Ag3NbTe4 [P-43m] / r²SCAN+rVV10 / volume per atom: 31.8 Å³/atom